| Compound | Symmetry | Case | Method | Remark | Result |
|---|---|---|---|---|---|
| 2H-ScCuO2 | P63/mmc | +0.75% uniaxial strain along [0001] | HLE17 | doubtful | conduction-band effective mass 0.74 m_0 |
| In2AlSb3 (indium aluminum antimonide) | I4/mmm | -3% uniaxial strain along [110] | HSE06 | - | calculated E_gap 0.00 eV |
| VCrCo6 | P-6m2 | - | PBEsol | - | stiffness matrix element C33 571.1 GPa; stiffness matrix element C44 131.3 GPa; Poisson's ratio (Voigt–Reuss–Hill average) 0.269; longitudinal sound speed in the polycrystalline material 7.341 km/s; transverse acoustic velocity v_T in polycrystalline form 4.127 km/s; Debye temperature from elastic constants 629.5 K |
| Ca2TeF2 | P-3m1 | -1% biaxial strain in the (11-20) plane | PBEsol | - | average volume per atom 20.1 Å³ per atom |
| In4TeSeS2 | P1 | Cm order with 60% unlike pairs | HSE06+D3 | - | average volume per atom 30.2 Å³ per atom |
| pyrochlore Sc2Si2O7 | Fd-3m | +4.5% shear strain between [001] and [110] | r2SCAN | - | conduction-band effective mass 2.50 m_0 |
| Co-Ni-Cu compound CoNi4Cu2 | C2/m | - | HSE12s | - | magnetic moment 0.83 μB per atom |
| CaSi2 (calcium silicide) | P4332 | on the lattice of SrSi2 | r2SCAN | - | average nearest-neighbor distance ⟨d_NN⟩ 2.681 Å; ⟨d⟩ from the Ca site to its 8 NNs 3.276 Å |
| Nb2Sn3S10 (niobium tin sulfide) | C2/m | - | HSE06+D3(BJ) | - | calculated smallest valence-to-conduction band gap at the same k-point 0.597 eV; direction-averaged hole mass m_h (harmonic mean) 0.716 m_0 |
| NaLiTa2S4 (sodium lithium tantalum sulfide) | P-3m1 | - | PBEsol | - | lowest zone-center optical phonon frequency (negative if imaginary) 45.39 1/cm; average electronic part of the relative permittivity 11.06; direction-averaged n(0) 3.325 |
| KAg2AsO4 | I222 | - | MACE-MPA-0 (machine-learned potential) | - | bulk modulus B_0 47 GPa |
| IrSi (iridium silicide) | P63/mmc | - | r2SCAN | - | stiffness matrix element C13 150.8 GPa; stiffness matrix element C33 535.7 GPa; stiffness matrix element C44 134.8 GPa; Poisson's ratio (Voigt–Reuss–Hill average) 0.334; longitudinal sound speed in the polycrystalline material 5.349 km/s; transverse acoustic velocity v_T in polycrystalline form 2.669 km/s |
| n-butane (C4H10) | - | -1.2% biaxial strain in the (001) plane | rVV10 | doubtful | direction-averaged hole mass m_h (harmonic mean) 3.299 m_0 |
| LaTlS2 | R-3m | - | PBEsol | without LO-TO splitting | highest phonon wavenumber at q = 0 (without LO–TO splitting) 238 1/cm |
| Sn2PtSe6 (tin platinum selenide) | P-3m1 | - | rev-vdW-DF2 | - | stiffness matrix element C44 12.04 GPa; Poisson's ratio (Voigt–Reuss–Hill average) 0.284 |
| Nb5Te4 | I4/m | -0.5% biaxial strain in the (001) plane | SOGGA11 | - | calculated E_gap 0.00 eV |
| Sc2MnAuC (scandium manganese gold carbide) | P4/mmm | - | PBEsol | not the ground state; doubtful | lowest zone-center optical phonon frequency (negative if imaginary) 77.04 1/cm |
| C2H8FN4O4P | Cc | at 3 GPa | PET-MAD-S 1.6+D3(BJ) (machine-learned potential) | without LO-TO splitting | highest phonon wavenumber at q = 0 (without LO–TO splitting) 3641 1/cm |
| ordered W0.75Mo0.25O3 | I4mm | - | SCAN | - | median ħω of optical transitions 4.614 eV |
| Ag3LaAs2 (silver lanthanum arsenide) | P-3m1 | - | r2SCAN | - | average volume per atom 21.0 Å³ per atom |
| MgAg2F12 | P-4m2 | - | r²SCAN+D3(BJ) | - | average volume per atom 14.4 Å³ per atom |
| Zr2HfS2Se4 | P3m1 | on the lattice of Zr2TiS2Se4 | r²SCAN+rVV10 | - | calculated E_gap 0.38 eV |
| ZnP2 | R3m | +1% biaxial strain in the (11-20) plane, other dimensions held | HSE06 | - | density of states N(E) averaged over approximately E_F ± 0.2 eV 0.274 states/eV per atom; ⟨v_F⟩ 11.01 10⁵ m/s |
| BaY2Se3 (barium yttrium selenide) | P-3m1 | C2/m order | PBEsol | - | average volume per atom 26.2 Å³ per atom |